DFT results

With r2SCAN meta-GGA, we obtain for the LaNbN₂ (102) surface in Pnma a surface energy of 1.47 J/m2.
With HSE06 hybrid DFT, we obtain for CsBaVSe₄ in P2₁/m a computed least direct gap of 2.03 eV.